DFT results

monoclinic LaYScBiO$_{6}$ [#6] by GGA-PBEsol -> hole mass (harmonic mean over directions) 2.274 m_e
In3GaTeSe3 [P3m1], at 1 GPa by PET-OMat-S+D3(BJ) (machine-learned potential) -> volume 28.7 Å³ per atom
orthorhombic KAu$_{2}$Br$_{3}$ [#63] by GGA-PBE -> electron effective mass 0.89 electron masses
cubic Si$_{3}$C$_{5}$ [#215], -2.25% biaxial strain in the (001) plane by GGA-PBE -> computed smallest direct gap 1.159 eV
cubic Ag$_{3}$Pt [#221], +2.25% biaxial strain in the (001) plane, other dimensions held by PET-OMAD-S (machine-learned potential) -> energy relative to the unstrained cell 13.74 meV/atom, mean in-plane stress, positive in tension 5.879 GPa
monoclinic PtNiGeSi [#6], -1% biaxial strain in the (010) plane by GGA-PBE -> lattice constant a 5.380 Å, lattice constant b 3.617 Å, lattice constant c 5.950 Å, density 10.17 g/cm³, mean distance to the nearest neighbour 2.371 Å, shortest distance from Ni to its first shell of neighbours 2.281 Å
MnC2O6 [P21/c], spins alternating (001) planes by revTPSS (remark: doubtful: it includes the strain energy of another functional's geometry) -> energy relative to the ferromagnetic start -11.16 meV per Mn atom
tetragonal Cd$_{5}$S$_{2}$Se$_{2}$Te [#119], -1.5% uniaxial strain along [001] by GGA-PBEsol -> mean transverse strain 0.615 %
AgCu5Sn2 [Pm], +1% biaxial strain in the (100) plane by MACE-MPA-0 (machine-learned potential) -> energy relative to the unstrained cell 1.195 meV/atom, mean in-plane stress, positive in tension 1.250 GPa
tetragonal Bi$_{2}$FeAlO$_{6}$ [#123] by PBE+U -> density of states within about 0.2 eV of the Fermi level 0.042 states/eV per atom, spin polarisation near the Fermi level 45.95 %
rhombohedral WReS$_{2}$Se$_{2}$ [#160] by PBE+D3(BJ) -> formation energy -0.48 eV per atom
cubic Tl$_{3}$BiCl$_{6}$ [#225] by GGA-PBEsol -> formation energy -0.92 eV per atom
Na2Co3F8 [R-3m] by rev-vdW-DF2 -> largest spin moment on one atom 2.669 μB
tetragonal La$_{2}$YAlO$_{6}$ [#123] by r²SCAN -> volume 13.4 Å³ per atom
trigonal Ge$_{2}$BiGaTe$_{5}$ [#156], -1.5% biaxial strain in the (0001) plane by DFT-LDA -> volume 27.2 Å³ per atom
AlAs (aluminum arsenide), -3% uniaxial strain along [111] by GW (G0W0@PBE) -> computed smallest direct gap 2.377 eV; vs experimental value: unstrained AlAs (F-43m): smallest direct gap 3.1 eV
tetragonal NaLaZr$_{2}$O$_{6}$ [#123] by GGA-PBE (remark: doubtful) -> electron effective mass 0.80 electron masses
tetragonal CaSrHf$_{2}$O$_{6}$ [#123] by r²SCAN (remark: doubtful) -> hole mass (harmonic mean over directions) 1.255 m_e
cubic Ba$_{2}$OsGaO$_{6}$ [#225] by MACE-MPA-0 (machine-learned potential) (remark: not the ground state; without LO-TO splitting) -> highest zone-center phonon 676 cm⁻¹
TaVN2 [P4/mmm] by optB88-vdW -> density of states within about 0.2 eV of the Fermi level 0.680 states/eV per atom, spin polarisation near the Fermi level 30.60 %, largest spin moment on one atom 1.026 μB
cubic LiPt$_{2}$Sn [#225] by GGA-PBEsol -> formation energy -0.58 eV per atom
GeSSe, sheet, on the lattice of SnSSe by LAK (remark: doubtful) -> ionization energy 6.69 eV
B32 LiIn by LDA (VWN) -> density of states within about 0.2 eV of the Fermi level 0.208 states/eV per atom, mean Fermi velocity 6.417 10⁵ m/s
cubic ScSn$_{2}$ [#227] by PET-MAD-S 1.6 (machine-learned potential) (remark: without LO-TO splitting) -> highest zone-center phonon 203 cm⁻¹